{"compound": "rhombohedral CsK2CeI6", "space_group": "R3", "method": "r²SCAN+U shifted to the HSE06 gap", "refractive index n (λ → ∞)": 1.65, "high-frequency dielectric constant ε_∞": 2.73, "RI at 589 nm": 1.68, "birefringence in the long-wavelength limit": 0.002, "birefringence value (Δn) at λ = 589 nm": 0.002, "V_d": 36}
{"compound": "C11H8Cl2N2OS", "space_group": "P-1", "method": "r²SCAN+rVV10", "avg. Bader vol. (C) [Å3]": 9.5, "avg. Bader vol. (H) [Å3]": 5.6, "avg. Bader vol. (O) [Å3]": 16.9, "avg. Bader vol. (N) [Å3]": 14.2, "avg. Bader vol. (S) [Å3]": 24.9, "avg. Bader vol. (Cl) [Å3]": 30.0}
{"compound": "La5PtAg2", "space_group": "Pbam", "method": "r²SCAN", "E_form [eV/atom]": -0.44}
{"compound": "monoclinic Cs2CeI4Cl2", "space_group": "C2/m", "method": "HSE", "calculated smallest direct gap [eV]": 1.98, "calculated E_g^SOC [eV]": 1.65, "calculated minimum direct band gap with spin-orbit coupling [eV]": 1.76}
{"compound": "Y6SiP2Se3", "space_group": "C2/m", "method": "r²SCAN", "unscreened Drude ħω_p [eV]": 4.10, "minimum unscreened plasma energy over polarizations [eV]": 3.71, "lowest plasmon energy [eV]": 16.49, "solar absorptance at zero transmittance [%]": 63, "visible light transmittance of a 10 nm film [%]": 55, "width of the hyperbolic region [eV]": 0.00}
{"compound": "monoclinic Ca2Ir2In3Ge", "space_group": "Cm", "method": "r²SCAN", "bulk modulus [GPa]": 77}
{"compound": "tetragonal MgCu3Al2", "space_group": "P4/mmm", "method": "r²SCAN", "bulk modulus [GPa]": 108}
{"compound": "Zr6IrPd", "space_group": "I4/mmm", "method": "r²SCAN", "real permittivity ε′ at 633 nm": -9.7, "imaginary part of the dielectric function at 633 nm": 25}